Simulation summary

ScNiSb(110)/Y2Ti2O7(110) by r2SCAN+rVV10 → work per unit area to separate the interface into two free surfaces 1.03 J m⁻², shortest interfacial contact distance 1.92 angstrom, interface dipole barrier 1.10 eV
I-4 Ni3P(110) on P4/nmm BaHI(001) by r2SCAN+rVV10 (remark: this method failed a lab check: work of separation) → work per unit area to separate the interface into two free surfaces 0.43 J m⁻²
ZnTe(100)/SrMg2As2(10-11) by r2SCAN+rVV10 → work per unit area to separate the interface into two free surfaces 0.71 J m⁻², shortest interfacial contact distance 2.42 angstrom, interface dipole barrier 1.23 eV
Fm-3m LaMg3(111) on R-3m Tl2O(0001) by r2SCAN+rVV10 (remark: this method failed a lab check: work of separation) → work per unit area to separate the interface into two free surfaces 0.98 J m⁻²